Calculated properties

| Compound | System | Theory | Ni–C bond distance in the adsorbate [angstrom] | Ni–O bond distance in the adsorbate [angstrom] |
|---|---|---|---|---|
| Ni(acac)2 adsorbed on Ni/Si-terminated NiSi(111) precovered with 3.9 I per nm² | 1.54 nm² cell, acac: acetylacetonate | rev-vdW-DF2 | 2.08 | 1.93 |